[HSE06] C9H6CrO3 (P21/m): calculated electronic band gap = 4.17 eV
[r²SCAN+rVV10] Cl12 H2 Pb5 (P-1): calculated electronic band gap = 3.84 eV